With r2SCAN meta-GGA, we obtain for CaNiZn11 in C2/m a ρλ figure of merit along the worst transport axis of 13.7 ×10⁻¹⁶ Ω m².

With r2SCAN meta-GGA, we obtain for Y3AgZn8 in R3m an electric field gradient V_zz at Ag of 0.29 ×10²¹ V/m² and an Ag-site field-gradient asymmetry parameter of 0.00.

Calculations on CaCuP2O7 in P-1 with r2SCAN meta-GGA yield a single-crystal elastic constant C24 of -12.6 GPa, a single-crystal elastic constant C25 of 28.3 GPa, a single-crystal elastic constant C26 of 17.6 GPa, a single-crystal elastic constant C34 of -7.4 GPa, a single-crystal elastic constant C35 of 0.3 GPa and a single-crystal elastic constant C36 of -7.0 GPa.

With r2SCAN meta-GGA, we obtain for Zr2PtZn16 in R3m a CIELAB lightness L* of 76, a CIE a* of 3, a CIE 1976 b* coordinate of 1 and a metric chroma C*_ab of 3.

Calculations on Y3Ni2Si2 in Immm with r2SCAN meta-GGA yield a ratio of absorption cross-section to particle volume for a small sphere suspended in water at wavelengths of 400 to 700 nm of 24 μm²/μm³ and a ratio of absorption cross-section to particle volume for a small sphere suspended in water at wavelengths of 700 to 1350 nm of 5.6 μm²/μm³.

With r2SCAN meta-GGA, we obtain for CoPdPt in Cmcm a magnetic polarization J of 0.79 T and a spin polarization P at the Fermi energy of -63 %.

Calculations on Sr2P2Se6 in P2_1/c with r2SCAN+rVV10 yield a single-crystal elastic constant C11 of 46.8 GPa, a single-crystal elastic constant C12 of 24.4 GPa, a single-crystal elastic constant C13 of 25.4 GPa, a single-crystal elastic constant C22 of 45.9 GPa, a single-crystal elastic constant C23 of 27.2 GPa and a single-crystal elastic constant C33 of 52.5 GPa.

Calculations on ScCo4Ge2 in P4_2/mnm with r2SCAN meta-GGA yield a local magnetic moment on Co of 1.67 Bohr magnetons.